First-principles data

PdPtAg2 (space group P4/mmm) by PBEsol => bulk elastic modulus 174 GPa
WVHf (space group P4/nmm) by MACE-MPA-0 (machine-learned potential) => bulk elastic modulus 161 GPa
AlLa3O (space group Pm-3m) by PBEsol => bulk elastic modulus 74 GPa
Rh2PtCuAl4 (space group C222) by HSE06 => bulk elastic modulus 184 GPa
CsRhTe2 (space group R-3m) by PBEsol => bulk elastic modulus 46 GPa
TlKO2 (space group P-3m1) by PBEsol => bulk elastic modulus 78 GPa
Au2YBa (space group P4/mmm) by HSE06 => bulk elastic modulus 52 GPa
ordered Ge3.5Si1.5C2 (space group R3m) by r²SCAN => bulk elastic modulus 100 GPa